Simulation summary

| crystal | symmetry | system | method | remark | result |
|---|---|---|---|---|---|
| tetragonal NaEuZn$_2$ | P4/mmm, #123 | - | DFT-PBE | not the ground state; doubtful | mean Fermi velocity 3.594 10⁵ m/s; spin polarisation near the Fermi level 18.02 % |
| monoclinic ScCu$_2$InO$_4$ | C2/m, #12 | +0.75% uniaxial strain along [001] | DFT-r2SCAN | - | volume 13.4 Å³/atom |
| NiWO4 | P2/c | +1.5% uniaxial strain along [001], other dimensions held | PBEsol+U | doubtful | hole mass (harmonic mean over directions) 1.292 m_e |
| rhombohedral Li$_2$PtPdZn$_4$ | R$\bar{3}$m, #166 | - | DFT (LDA) | - | formation energy -0.52 eV/atom |
| rhombohedral LaAgO$_3$ | R$\bar{3}$c, #167 | started as R3c | LAK | - | energy relative to the R-3c structure 0.00 meV/atom |
| rhombohedral Cd$_5$S$_3$Se$_2$ | R$\bar{3}$m, #166 | - | DFT-PBEsol | doubtful | density of states within about 0.2 eV of the Fermi level 0.116 states/eV per atom |
| hexagonal WReS$_4$ | P$\bar{6}$m2, #187 | at 1 GPa | rSCAN | - | net magnetic moment 0.14 μB/atom |
| rhombohedral Ga$_2$AsSb | R3m, #160 | - | r2SCAN+rVV10 | doubtful | density of states within about 0.2 eV of the Fermi level 0.018 states/eV per atom |